Computed values

We ran r²SCAN on Sr4LaAg5 in P4/mmm and found that its Bader volume averaged over Sr sites is 21.5 Å³, its Bader volume averaged over La sites is 24.8 Å³ and its Bader volume averaged over Ag sites is 36.3 Å³.